{"formula": "triclinic Al8GaSi", "sg": "P1", "xc": "PET-OMAD-S (machine-learned potential)", "remark": "doubtful", "shear modulus (Hill average) [GPa]": 26.22, "Young's modulus (Hill average) [GPa]": 70.66, "Poisson's ratio (Hill average)": 0.347, "longitudinal speed of sound in a polycrystal [km/s]": 5.865, "transverse speed of sound in a polycrystal [km/s]": 2.836, "elastic Debye temperature [K]": 376.8}
{"formula": "orthorhombic AgBiCsRb", "sg": "Amm2", "xc": "PET-MAD-S 1.6 (machine-learned potential)", "shear modulus (Hill average) [GPa]": 6.03, "Young's modulus (Hill average) [GPa]": 15.97, "energy relative to the P21/m structure [meV/atom]": 6.72, "Poisson's ratio (Hill average)": 0.323, "longitudinal speed of sound in a polycrystal [km/s]": 2.086, "transverse speed of sound in a polycrystal [km/s]": 1.066}
{"formula": "Mg2Hg2SSe3", "sg": "R3m", "xc": "PET-OMat-S (machine-learned potential)", "shear modulus (Hill average) [GPa]": 15.54, "Young's modulus (Hill average) [GPa]": 41.77, "elastic constant C11 [GPa]": 69.90, "elastic constant C12 [GPa]": 34.20, "elastic constant C13 [GPa]": 29.69, "elastic constant C33 [GPa]": 73.86}
{"formula": "VTi2SiC4", "sg": "P3m1", "xc": "PET-OMat-S (machine-learned potential)", "shear modulus (Hill average) [GPa]": 64.16, "Young's modulus (Hill average) [GPa]": 171.5, "elastic constant C11 [GPa]": 278.1, "elastic constant C12 [GPa]": 128.0, "elastic constant C13 [GPa]": 134.0, "elastic constant C33 [GPa]": 229.7}
{"formula": "orthorhombic BiCa2CsO5", "sg": "Immm", "xc": "DFT (PBEsol)", "shear modulus (Hill average) [GPa]": 42.79, "Young's modulus (Hill average) [GPa]": 111.5, "Poisson's ratio (Hill average)": 0.303, "longitudinal speed of sound in a polycrystal [km/s]": 5.101, "transverse speed of sound in a polycrystal [km/s]": 2.713, "elastic Debye temperature [K]": 358.6}
{"formula": "CoFe2Si", "sg": "Fm-3m", "xc": "DFT (r2SCAN)", "remark": "doubtful", "shear modulus (Hill average) [GPa]": 34.03, "Young's modulus (Hill average) [GPa]": 96.02, "elastic constant C11 [GPa]": 183.8, "elastic constant C12 [GPa]": 176.9, "elastic constant C44 [GPa]": 97.45, "Poisson's ratio (Hill average)": 0.411}
{"formula": "tetragonal Au3PdZr2", "sg": "P4mm", "xc": "MACE-MPA-0 (machine-learned potential)", "shear modulus (Hill average) [GPa]": 46.23, "Young's modulus (Hill average) [GPa]": 125.7, "elastic constant C11 [GPa]": 161.2, "elastic constant C12 [GPa]": 142.8, "elastic constant C13 [GPa]": 114.4, "elastic constant C33 [GPa]": 313.9}
{"formula": "rhombohedral AuCoSn6", "sg": "R-3", "xc": "SevenNet-0 (machine-learned potential)", "shear modulus (Hill average) [GPa]": 9.16, "Young's modulus (Hill average) [GPa]": 26.18, "elastic constant C11 [GPa]": 78.43, "elastic constant C12 [GPa]": 57.98, "elastic constant C13 [GPa]": 52.64, "elastic constant C33 [GPa]": 72.48}